Simulation summary

formula  space group  system  theory  remark  result
polar orthorhombic (Pca21) HfO₂ with Y on 12.5% of the cation sites and F on 6.25% of the anion sites  -  fully relaxed, single Hf₂₈Y₄O₆₀F₄ SQS  LDA  -  one third of the trace of the static dielectric tensor at fixed strain 20.2; clamped static relative permittivity along a (long axis) 18.4; ε_22(0), electronic plus ionic, at fixed strain 21.4; ε_c at fixed strain (static, polar axis) 20.8
gas-phase reaction MnCp(C2H4)(CO)2 → MnCp(CO)2 + C2H4  -  -  PBE0-D3(BJ)  this method missed its lab check; a ground state's spin is unsure  bond dissociation enthalpy at 298 K 118.4 kJ mol⁻¹; reaction entropy at 298 K and 1 bar 196 J/(mol K)
amorphous InGaZnO4 of low density (4.75 g/cm³)  -  In atom (bonded to 6 O; 3.39 Å from the defect) at an O vacancy holding one H (charge -1; as H on metal; the missing O was bonded to 3 In; nearest metals In at 2.0 Å, In at 2.2 Å, In at 2.3 Å, Ga at 3.2 Å and Zn at 3.6 Å)  LAK on r2SCAN geometries  such values missed their lab check, which had only other elements; a learned potential made the glass; it may ionize in a larger cell; metals trap two of the electrons, and in HSE06 such forms are almost never as stable as charge +1  ¹¹⁵In NMR quadrupolar coupling parameter C_Q -245 MHz
gaseous Si(O)Me  -  name: methyloxosilicon  PBE0-D3(BJ)//ωB97X-D3(BJ)  not checked against measurements  IP_vert 9.05 eV; IE_ad 8.25 eV; E(neutral) − E(anion) with both at the neutral equilibrium geometry 1.47 eV; EA_ad 1.75 eV; anion vertical detachment energy 1.89 eV
hydroxylated (0001) surface of α-Al₂O₃ with a bridging OH density of 15.3 nm⁻²  -  C atom (in C2H6Al; bonded to 3 H and Al; C-Al 1.99 Å) of the adsorbed product of the step O-SiMe3* + Al2Me6 → O-Al2Me5* + SiMe4 (earlier: SiMe3(NMe2) binds at O-H and loses NMe2 as HNMe2), 0.73 nm⁻² coverage  PBEsol ΔSCF on r2SCAN+rVV10 geometries  not checked against measurements; the product may have lower forms  core-level C 1s binding-energy shift (relative to C bonded to 3 H and Al in gaseous Al2Me6) -1.53 eV
B₂Ir₂Sr  Fddd, #70  r2SCAN-relaxed structure, a < b < c  r²SCAN  -  G/A (ballistic) across (001) 0.119 ×10¹⁵ S/m²; G/A (ballistic) across (100) 0.168 ×10¹⁵ S/m²; G/A (ballistic) across (010) 0.226 ×10¹⁵ S/m²; G/A (ballistic) across (110) 0.188 ×10¹⁵ S/m²; G/A (ballistic) across (101) 0.172 ×10¹⁵ S/m²; G/A (ballistic) across (011) 0.196 ×10¹⁵ S/m²
gas-phase ion-pair formation e⁻ + CoCp(CO)(NH3) → CoCp(NH3)⁻ (as loosely held pieces) + CO⁺ + e⁻  -  -  r2SCAN-D4//ωB97X-D3(BJ)  not checked against measurements; the double hybrid and the other functionals disagree; a ground state's spin is unsure; a structure keeps a stray imaginary mode  thermodynamic threshold energy at 0 K 15.88 eV
NbSi2  P6222  free-standing 0.22 nm thick (0001) film, 1 atomic layer  r²SCAN  not checked against measurements; magnetic here, unlike the bulk, perhaps spuriously  energy ΔE above the bulk crystalline phase (T = 0 K) 1.983 eV atom⁻¹; excess energy normalized by the nominal surface area at 0 K 2.38 J m⁻²
CuAu-ordered Ga₀.₅Al₀.₅As  -  interstitial silicon atom, ordered phase of the alloy  HSE  a lower state may be missing; this method missed its lab check  transition level ε(+2/0) measured from the VBM 0.93 eV; transition level ε(+2/0) measured down from the CBM 0.92 eV
beta-silicon nitride  P6₃/m, #176  arsenic at the silicon position, charge -2, spin 1/2, about C1 symmetry, nucleus: N with 2 Si at 1.64 Å, 2.46 Å from the atom with the most spin  HSE  this charge is never the stable one  a_iso(¹⁴N) 43.7 MHz; ¹⁴N anisotropic hyperfine constant b (A∥ = a + 2b) 5.91 MHz; C_Q(¹⁴N) -1.49 MHz; nuclear quadrupole coupling asymmetry η 0.46; site spin magnetisation (Voronoi-cell integration) 0.132 electrons; l = 0 projected spin population in the atom's PAW sphere 0.015 electrons
gas-phase dissociative electron attachment e⁻ + InMe2(nPr) → InMe(nPr) + CH3⁻  -  -  CCSD(T)//ωB97X-D3(BJ)  not checked against measurements  thermodynamic threshold energy at 0 K 2.66 eV
Ge(100)-(2×1), with one H on each dimer atom  -  reaction Ge-H* + SiH3Cl → Ge-Cl* + SiH4, 1.28 nm² cell  r2SCAN+rVV10  this method missed its lab check on barriers; a lower path may exist  energy barrier with respect to the adsorbed state 1.59 eV; transition-state energy relative to the separated reactants 1.31 eV
indium phosphide (InP)  F-43m, #216  ordered Ga-for-In substitution (1 per 4 In sites), neutral In₃GaP₄ supercell, space group P-43m, (111)[11-2] shear, all other stress components relaxed  GGA-PBEsol  not checked against measurements; earlier instabilities weren't tested  ideal shear strength (first maximum of the true stress) 4.36 GPa; engineering shear strain at peak shear stress 31.5 %; Δτ_ideal/τ_ideal(pure host) 9.5 %
an isolated pair of neutral Kr and Os atoms  -  lowest electronic state found  scalar-relativistic r2SCAN  -  E_HOMO at R = 0.35 Å -3.35 eV; E_HOMO at R = 0.4 Å -4.95 eV; E_HOMO at R = 0.45 Å -5.93 eV; E_HOMO at R = 0.5 Å -5.91 eV; E_HOMO at R = 0.6 Å -5.75 eV; E_HOMO at R = 0.7 Å -5.74 eV
amorphous indium gallium zinc oxide (In:Ga:Zn = 2:2:1 in atomic ratio) with interstitial hydrogen  -  q = +1, hydroxyl with O–Ga = 1.89 Å and O–In = 2.17 Å, next O at 1.72 Å from H  r²SCAN  a learned potential made the glass; this method's wavenumbers just missed their lab check  harmonic O-H stretching frequency 3145 1/cm; interatomic distance of the O–H bond 0.994 angstrom; net charge on H by Bader partitioning 0.62 e
amorphous SiO₂ with 4.1 OH/nm²  -  reaction [C4H9O3P]H* + Hf(NMe2)4 → [C4H9O3P]Hf(NMe2)3* + HNMe2 (Hf(NMe2)4 = tetrakis(dimethylamido)hafnium) at a full inhibitor layer of butylphosphonic acid (bound by BuPO3H2 + OH* → PC4H10O3* + H2O; 3.4 per nm²), less one molecule per cell,, slab cell with a surface area of 1.45 nm²  HSE06-D3(BJ)//r2SCAN+rVV10  not checked against measurements; a chelated product may be lower; one patch of a glass that a learned potential made; the slab has a lower form  energy of the adsorbed products relative to the separated reactants -2.93 eV; energy of the separated products relative to the separated reactants -2.14 eV
hydrogen-covered silicon (001)-2×1 surface with a single subsurface carbon atom immediately under the reacting site  -  reaction SiH4(g) + H* → SiH3* + H2(g) (exchange with a surface group; the molecule's Si atom gives one of its own H atoms to the leaving group, and takes the surface's) at a surface Si atom, lateral cell area of 2.36 nm²  r2SCAN+rVV10  -  zero-point vibrational contribution to the activation energy out of the adsorbed precursor state -0.12 eV; zero-point energy correction to the transition-state energy relative to the separated reactants -0.08 eV; change in the pre-reaction adsorption energy on including ZPE 0.04 eV; zero-point vibrational energy (ZPVE) correction to the reaction energy between separated reactants and separated products -0.10 eV
gas-phase reaction CoCp(CO)2 + SiCl(OSiH3)3 → CoCl(CO)2 + Si(OSiH3)3(cyclo[CHCHCHCHCH])  -  second reactant: a molecular model of a chloride; surface modeled: silica  ωB97M-V//ωB97X-D3(BJ)  not checked against measurements  enthalpy barrier at 298 K with respect to the free reactants on the singlet potential energy surface 165.2 kJ mol⁻¹
primitive tetragonal B₄Rh₄Y  -  r2SCAN lattice parameters and atomic positions  LAK  -  G/A (ballistic) across (001) 0.453 ×10¹⁵ S/m²; G/A (ballistic) across (100) 0.564 ×10¹⁵ S/m²; G/A (ballistic) across (110) 0.539 ×10¹⁵ S/m²; G/A (ballistic) across (101) 0.570 ×10¹⁵ S/m²; G/A (ballistic) across (111) 0.559 ×10¹⁵ S/m²
hafnium disilicide (HfSi₂)  Cmcm, #63  migration of a lattice Hf atom into a neighboring V_Hf site, migration path of 3.64 Å, initial-to-final site vector (0, 0, -1) in crystal coordinates  r2SCAN + a wind-force scattering model  this method missed its lab check; another atom leaves its site on the way; its sign is often wrong in transition metals  electron-wind coefficient K = Z*_wind ρ for current along the jump (negative for a push along the electron flow) -70 uOhm cm
clean W(110)  -  reaction Hf(NMe2)4 → Hf(NMe2)3* + NMe2* (Hf(NMe2)4 = tetrakis(dimethylamido)hafnium) at a full inhibitor layer of (diethylamino)trimethylsilane (bound by SiMe3(NEt2) → SiC7H18N* + ½ H2; 2.0 per nm²), slab cell with a surface area of 1.48 nm²  r2SCAN+rVV10  not checked against measurements; other bonds change too; the inhibitors move aside, over an unknown barrier  energy of the adsorbed products relative to the separated reactants 0.85 eV
gaseous AlMe2(iPr)  -  name: isopropyldimethylaluminium  ωB97M-V without VV10//ωB97X-D3(BJ)  -  magnitude of the dipole moment 0.20 D
CuCp adsorbed on Al-terminated θ-CuAl2(001)  -  -  r2SCAN+rVV10//rev-vdW-DF2  the same calculation in rev-vdW-DF2 missed its lab check  formation energy with Cu(s), CH₄(g) and H₂(g) as reference states 6.00 eV
polar Pca2_1 Hf₀.₅Zr₀.₅O₂(001) slab between the (110) faces of two tungsten electrodes shorted together  -  8 cation planes thick, ordered alloy, bcc W strained to fit the film, abrupt single-domain model, polarization counted from cubic fluorite, with 1/2 O removed for each outermost cation at its top interface, polarized away from the top interface  PBEsol on r2SCAN+rVV10 geometries  not checked against measurements  ΔΦ_Bn (top interface, vs. stoichiometric interface) 0.00 eV